Simulation summary

We ran r2SCAN+rVV10 on EuV2O2F8 (P-1, no. 2) and found that its avg. Bader charge (Eu) is 2.13 e, its avg. Bader charge (V) is 2.37 e, its avg. Bader charge (O) is -0.65 e and its avg. Bader charge (F) is -0.70 e.
We ran r2SCAN on La2Mo2O9 (LAMOX) (P1, no. 1) and found that its avg. Bader charge (La) is 2.27 e, its avg. Bader charge (Mo) is 2.75 e and its avg. Bader charge (O) is -1.12 e.
When tantalum niobium silicide (Ta2NbSi6) (C222, no. 21) is calculated with r2SCAN, the avg. Bader charge (Ta) is 0.95 e, the avg. Bader charge (Nb) is 0.90 e and the avg. Bader charge (Si) is -0.47 e.
When Y5PSe5 (C2/m, no. 12) is calculated with r2SCAN+rVV10, the avg. Bader charge (Y) is 1.83 e, the avg. Bader charge (P) is -2.06 e and the avg. Bader charge (Se) is -1.42 e.
When Ag2PoAt (P-1) is calculated with r2SCAN+rVV10, the avg. Bader charge (Ag) is 0.15 e, the avg. Bader charge (Po) is -0.03 e and the avg. Bader charge (At) is -0.27 e.
We ran r2SCAN on lanthanum rhodium antimonide (LaRh5Sb2) (Immm, no. 71) and found that its avg. Bader charge (La) is 1.59 e, its avg. Bader charge (Rh) is -0.47 e and its avg. Bader charge (Sb) is 0.38 e.
When cesium rubidium zinc hydride (CsRb2ZnH5) (I4/mcm, no. 140) is calculated with r2SCAN, the avg. Bader charge (Cs) is 0.78 e, the avg. Bader charge (Rb) is 0.80 e, the avg. Bader charge (Zn) is 0.60 e and the avg. Bader charge (H) is -0.60 e.
We ran r2SCAN+rVV10 on barium sulfide (Ba2S) (P4/nmm, no. 129) and found that its avg. Bader charge (Ba) is 0.76 e and its avg. Bader charge (S) is -1.52 e.
We ran r2SCAN on intermetallic Zr5Co4Zn (P4/mmm, no. 123) and found that its avg. Bader charge (Zr) is 1.30 e, its avg. Bader charge (Co) is -1.35 e and its avg. Bader charge (Zn) is -1.09 e.
We ran r2SCAN+rVV10 on Dy6CoTe2 (P-62m) and found that its avg. Bader charge (Dy) is 0.95 e, its avg. Bader charge (Co) is -2.30 e and its avg. Bader charge (Te) is -1.70 e.
When CaMgAuGa (C2/m) is calculated with r2SCAN, the avg. Bader charge (Ca) is 1.37 e, the avg. Bader charge (Mg) is 1.08 e, the avg. Bader charge (Au) is -2.18 e and the avg. Bader charge (Ga) is -0.27 e.
We ran r2SCAN on VFeRuZn (F-43m) and found that its avg. Bader charge (V) is 1.01 e, its avg. Bader charge (Fe) is -0.06 e, its avg. Bader charge (Ru) is -0.99 e and its avg. Bader charge (Zn) is 0.04 e.
When GdBr3·6H2O (P2/c, no. 13) is calculated with r2SCAN+rVV10, the avg. Bader charge (Gd) is 2.26 e, the avg. Bader charge (O) is -1.24 e, the avg. Bader charge (H) is 0.61 e and the avg. Bader charge (Br) is -0.71 e.
We ran r2SCAN on intermetallic Ru2NbSn (I4/mmm, no. 139) and found that its avg. Bader charge (Ru) is -0.84 e, its avg. Bader charge (Nb) is 1.28 e and its avg. Bader charge (Sn) is 0.39 e.
When intermetallic Ti4MnIr3 (I4/mmm, no. 139) is calculated with r2SCAN, the avg. Bader charge (Ti) is 1.48 e, the avg. Bader charge (Mn) is -0.44 e and the avg. Bader charge (Ir) is -1.83 e.
When ordered LaSn0.25Si0.75 (Cm, no. 8) is calculated with r2SCAN, the avg. Bader charge (La) is 1.24 e, the avg. Bader charge (Sn) is -1.11 e and the avg. Bader charge (Si) is -1.28 e.